Calculated properties

crystal  system  theory  remark  nuclear quadrupole coupling constant C_Q of ¹⁷O [MHz]
amorphous In-Ga-Zn-O (In:Ga:Zn = 1:1:4)  O atom (bonded to 1 In, 1 Ga and 1 Zn at 1.86 to 2.03 Å), defect-free, quenched sample 5  r²SCAN with semicore states  such values missed their lab check; a learned potential made the glass  4.56
InGaZnO4 (amorphous)  O atom (bonded to 2 In and 2 Zn; 3.44 Å from the defect) at interstitial H (charge +1; as a hydroxyl; nearest metals Zn at 2.6 Å, In at 2.6 Å, Ga at 2.6 Å, In at 2.7 Å and Zn at 2.8 Å)  LAK on r²SCAN geometries  such values missed their lab check; a learned potential made the glass; includes a lasting rearrangement of the glass; the sign means little, as η is near 1  -3.23
amorphous In-Ga-Zn oxide (In:Ga:Zn = 1:3:6)  O atom (bonded to 1 In and 3 Zn at 1.94 to 2.36 Å), defect-free, quenched sample 8  LAK on r²SCAN geometries  such values missed their lab check; a learned potential made the glass  -2.56
amorphous In-Ga-Zn-O (In:Ga:Zn = 10:1:1)  O atom (bonded to 2 In and 1 Zn; 3.08 Å from the defect) at an O vacancy holding one H (charge +1; as H on metal; the missing O was bonded to 3 In and 1 Ga; nearest metals Ga at 1.8 Å, In at 2.2 Å, In at 2.5 Å, In at 2.8 Å and In at 3.6 Å)  HSE06 on r²SCAN geometries  such values missed their lab check; a learned potential made the glass; the structure isn't a minimum in HSE06  3.76
amorphous In-Ga-Zn-O (In:Ga:Zn = 4:1:1)  O atom (bonded to 3 In and 1 Zn; 2.76 Å from the defect) at an O vacancy holding two H (charge +2; as one H on metal and a hydroxyl; the missing O was bonded to 3 In; nearest metals In at 2.1 Å, In at 2.1 Å, In at 2.2 Å, In at 3.0 Å and In at 3.5 Å)  LAK on r²SCAN geometries  such values missed their lab check; a learned potential made the glass; the structure isn't a minimum in HSE06  -0.76
In2O3 (amorphous)  O atom (bonded to 3 In at 2.02 to 2.12 Å) (the higher in coupling of 2 such), defect-free, quenched sample 6  LAK on r²SCAN geometries  such values missed their lab check; a learned potential made the glass  5.48
amorphous In-Ga oxide (In:Ga = 1:5)  O atom (bonded to 1 In and 2 Ga; 2.90 Å from the defect) at an O vacancy holding one H (charge +1; as H on metal; the missing O was bonded to 1 In and 2 Ga; nearest metals Ga at 1.8 Å, In at 2.3 Å, Ga at 3.0 Å, Ga at 3.6 Å and Ga at 3.7 Å)  HSE06 on r²SCAN geometries  such values missed their lab check; a learned potential made the glass; includes a lasting rearrangement of the glass; the sign means little, as η is near 1  -4.94
non-crystalline In-Zn oxide of metal composition In:Zn = 1:1  O atom (bonded to 2 In and 2 Zn; 3.27 Å from the defect) (the higher in coupling of 2 such) at an O vacancy with one H 4.2 Å away (charge +1; as H on metal; the missing O was bonded to 3 In and 1 Zn; the metals nearest to the vacant site are In at 2.0 Å, In at 2.3 Å, In at 2.5 Å, Zn at 2.6 Å and Zn at 2.6 Å)  LAK on r²SCAN geometries  such values missed their lab check; a learned potential made the glass  2.48